Computed values

According to RPBE//rev-vdW-DF2, the elementary step CHCHCHCCHCH* + * → CHCHCCHCHC* + H* on Rh(100) has an ETS − EIS, with the adsorbed reactant as initial state of 0.66 eV. At the rev-vdW-DF2 level, the reaction MoO2(acac)2* → MoO2(CH3C(O)CC(CH3)O)(acac)* + H* on Mo(110) precovered with 4.6 NH per nm² (1.75 nm² cell, acac: acetylacetonate) (remark: this method missed its lab check on clean surfaces' barriers) shows an ETS − EIS, with the adsorbed reactant as initial state of 0.63 eV, a transition-state energy referenced to the vapor-phase reactant of -4.87 eV and a transition-state destabilisation relative to the clean surface, both energies referenced to the gas (positive = less stable) of 0.54 eV.